Within optB88-vdW, the neutral Sn vacancy ($\mathrm{V_{Sn}}$) in BiSn$_{2}$Pt$_{9}$ (P4/mmm) (24-atom supercell) is found to have a near-Fermi-level density of states (DOS, window half-width ≈ 0.4 eV) of 0.561 states/eV per atom. The (0001) surface of IrPd3As8 (R-3) (6.9 Å film) was studied in r²SCAN (remark: doubtful: the cells may differ in a second way, such as a distortion that only some of them made, so their differences needn't come from the stated change), where its vacuum work function equals 4.9 eV. Within rVV10, a sheet of Sc2Sb2Se3Te3 (Cm) (2 layers) is found to have an energy of cleavage of 0.5 J/m^2. Within GGA-PBEsol, MoW$_{6}$Nb (P4/mmm) is found to have a near-Fermi-level density of states (DOS, window half-width ≈ 0.4 eV) of 0.435 states/eV per atom. Bi$_{2}$SnCd (I-42d) was studied in GGA-PBEsol, where its near-Fermi-level density of states (DOS, window half-width ≈ 0.4 eV) equals 0.167 states/eV per atom. CuScY (I4mm) was studied in r2SCAN+D3(BJ)-ATM, where its cell volume per atom equals 22 A^3/atom. NaLiCO$_{3}$ (sodium lithium carbonate) (P6$_{3}$/mmc) was studied in r²SCAN (remark: doubtful), where its hole effective mass (harmonic mean over directions) equals 1.877 mₑ. Within HSE12, an As-on-S substitution ($\mathrm{As_{S}}$) in Na$_{2}$K$_{2}$SSe (P4mm) (1 in every 4 substituted) (remark: doubtful: differences from other cells or methods may come from unequal k-meshes, smearings or other settings) is found to have a highest spin moment of any atom of 0.616 μB. The neutral Al vacancy ($\mathrm{V_{Al}}$) in Al$_{4}$CuNiCo$_{2}$ (P4/mmm) (32-atom supercell) was studied in N12, where its near-Fermi-level density of states (DOS, window half-width ≈ 0.4 eV) equals 0.554 states/eV per atom, its spin polarization near E$_{F}$ equals -1.45 %, its total spin magnetic moment of the cell equals 1.849 μB and its highest spin moment of any atom equals 0.233 μB. Within HSE12, W substituting for Hf (site 4 of 5) in Hf7TiC2N2 (Pmm2) (1 in 21) is found to have a near-Fermi-level density of states (DOS, window half-width ≈ 0.4 eV) of 0.312 states/eV per atom. Within PET-OMat-S (machine-learned potential), InAgTeSe (Pc) is found to have a polycrystalline transverse sound velocity of 1.537 km/s and an elastic Debye temperature θ$_{D}$ of 162.1 K. Within LDA, the neutral N interstitial ($\mathrm{N_{i}}$) in Al$_{3}$Ni$_{2}$V (P4/mmm) (24-atom supercell) is found to have a near-Fermi-level density of states (DOS, window half-width ≈ 0.4 eV) of 0.506 states/eV per atom. Within rev-vdW-DF2, Ge3SSeTe (Cm) is found to have a hole effective mass (harmonic mean over directions) of 0.071 mₑ. Within GGA-PBEsol, the (11-20) face of IrV$_{2}$C (R3m) (film thickness 7.1 Å) is found to have a vacuum work function of 4.2 eV. The (101) face of Fe$_{2}$ThGe$_{2}$ (I4/mmm) (film thickness 7.5 Å) was studied in MACE-MPA-0 (machine-learned potential), where its specific surface energy equals 1.4 J/m^2. A vanadium-on-Hf substitution (next to 2 S and 4 Se) in a sheet of Zr$_{3}$Hf$_{2}$S$_{7}$Se$_{3}$ (1 in every 4 substituted) was studied in GGA-PBEsol (remark: doubtful: the cell isn't fully relaxed), where its total spin magnetic moment of the cell equals 1 μB and its highest spin moment of any atom equals 0.964 μB.